Computed values

SrAg2Al3 (#191), Cu(Ag) center, 1 out of 12 by HSE06 => density of states N(E) averaged over approximately EF ± 0.4 eV 0.236 states/eV per atom
Ti4NbC3N2 (#166) by PBEsol => density of states N(E) averaged over approximately EF ± 0.4 eV 0.307 states/eV per atom
Sr4YSe5 (I4/m) by HSE06 => density of states N(E) averaged over approximately EF ± 0.4 eV 0.243 states/eV per atom
Ti5In11 (#99) by r2SCAN+SOC => density of states N(E) averaged over approximately EF ± 0.4 eV 0.502 states/eV per atom
CeMo2CSi2 (#123), Al(Si) center, 1 out of 8 by HSEsol => density of states N(E) averaged over approximately EF ± 0.4 eV 0.506 states/eV per atom
GaAl6P3As4 (#2), neutral P(As) center (next to 5 Al and 1 Ga), supercell size: 28 atoms by WC => density of states N(E) averaged over approximately EF ± 0.4 eV 0.362 states/eV per atom
delta′-NbN (P63/mmc), Ba substituting for Nb, 1 in 24 by mBEEF => density of states N(E) averaged over approximately EF ± 0.4 eV 0.243 states/eV per atom
θ-tantalum mononitride, Zn(Ta) center, 1 out of 18 by HSE06 => density of states N(E) averaged over approximately EF ± 0.4 eV 0.143 states/eV per atom